First-principles data

According to RPBE-D3//r²SCAN+rVV10, aniline adsorbed on chlorinated α-Al2O3(0001), with 5.1 terminal Cl and 5.1 bridging OH per nm² (coverage 0.73 × 10¹⁴ cm⁻², molecular state) (remark: not checked against measurements; distant slab atoms move, so it may depend on the cell's size; at best metastable, as a reacted form is lower in r2SCAN+rVV10) has an adsorption energy, negative when adsorption is favourable of -0.74 eV.
According to PBEsol ΔSCF on r²SCAN+rVV10 geometries, a P atom (bonded to 3 H, and to Zr of the surface) of intact adsorbed PH3 on hydroxylated m-ZrO$_{2}$($\bar{1}$11) slab with 4.5 bridge-bonded OH per nm² of surface (at a coverage of 0.75/nm²) (remark: not checked against measurements) has a P 2p3/2 binding energy shift relative to P bonded to 3 H in gas-phase PH$_{3}$ of -0.94 eV.
At the B3LYP-D4/C-PCM level, the first intermediate in the aqueous cleavage of the Si-H bond of SiH(NH2)2-H (a cluster model of hydrogen-rich nitride or polysilazane) by HF (3 further explicit waters, etchant at 1 mol/L, associative path; at this point: adduct) shows a Si-H bond distance (bond to the leaving group) of 1.482 Å, a length of the new Si-F bond of 1.738 Å and a ∠(new ligand–central atom–leaving group) of 93 deg.
At the PBE0-D3(BJ)//ωB97X-D3(BJ) level, the exit-channel complex of the gas-phase Ta(CH$_{3}$)$_{3}$I$_{2}$ + Al(CH$_{3}$)$_{3}$ → Ta(CH$_{3}$)$_{4}$I + Al(CH$_{3}$)$_{2}$I ligand exchange (calculated as a singlet) (remark: not checked against measurements) shows an enthalpy change from the free reactants at 298 K of -66.2 kJ mol⁻¹.
At the r²SCAN on r²SCAN+rVV10 geometries level, a C atom (bonded to 3 H and O; one of 4 alike) of intact adsorbed Ti(OMe)4 on amorphous HfO2 with 6.7 OH per nm² (coverage 0.84 per nm²) (remark: one small patch, and a learned potential made the glass; a bond of the surface opens) shows a ground-state q$_{Bader}$(C) of 0.46 e, a QTAIM charge of C in the presence of the core hole, including the hole's charge of -0.57 e, an increase in the adsorbate's Bader electron population with the core hole (an overestimate of the charge transfer) of 0.17 and a spread of the C 1s initial-state shifts across like atoms (highest minus lowest) of 0.58 eV.
At the r2SCAN level, an Pt atom inserted into amorphous MoN (largest interstitial voids as initial sites, relaxed, arithmetic mean over sites) (remark: a learned potential made the glass) shows a net Bader charge on Pt at the saddle point of the lowest-barrier jump of -0.36 e, a Pt Bader volume in the transition state for the lowest-barrier migration hop of 19.5 Å^3, an on-site magnetic moment of platinum at the saddle point of the lowest-activation-energy hop of 0 Bohr magnetons and a d$_{min}$(Pt–X), X = any atom, at the lowest-energy-barrier saddle point of 2.16 Å.
At the r²SCAN+rVV10 level, a Mo atom (bonded to 5 Cl, and to 2 Si and 2 Ti of the surface) of intact adsorbed MoCl5 on bare (001) surface of C54-TiSi$_{2}$ (at a coverage of 0.64/nm²) (remark: the thin slab distorts; the surface is metastable, as it has a lower form; at best metastable, as a reacted form is lower) shows a minimum Mo–Cl bond length of 2.38 Å, a largest bond length d(Mo–Cl) of 2.66 Å, a Mo–Si bond length to the surface of 2.50 Å, a length of the shortest bond from molybdenum to surface titanium of 3.11 Å, a longest Mo–Ti bond length to the surface of 3.12 Å and a height along the surface normal, measured from the adsorbate-free slab's topmost heavy atom of 2.0 Å.
According to r2SCAN, O-substituted Ge (Fd-3m, dopant site fraction 3.12%, dopant density 1.4×10²¹ cm⁻³) (periodic array of neutral dopants, at the undoped r2SCAN lattice, site symmetry mm2, no spin-orbit coupling, conduction band edge taken at L) (remark: not checked against measurements; the host is distorted throughout the cell; another form is close in energy, and other methods may prefer it; its carriers are neither clearly free nor bound) has an E$_{c}$(Γ) − E$_{CBM}$ in the undoped host of -0.061 eV, an undoped-host conduction valley offset from the CBM at 0.81 along Γ→X of 0.346 eV and a (E$_{Δ}$ − E$_{c}$)_doped − (E$_{Δ}$ − E$_{c}$)_undoped for the conduction valley at k = 0.81 ΓX of -0.233 eV.